Simulation summary

La₃Pt₂Sn₄ (space group #12)
functional: DFT-r2SCAN
mean Bader charge (La): 1.49 e
mean Bader charge (Pt): -1.43 e
mean Bader charge (Sn): -0.41 e